First-principles data

Calculations on Gd on the Mo site in 2H-MoSe2 with r2SCAN+rVV10 (remark: this charge state isn't settled) yield a gadolinium Bader net charge at a total defect charge of 0 of 1.57 e and a gadolinium Bader net charge at a total defect charge of -1 of 1.55 e.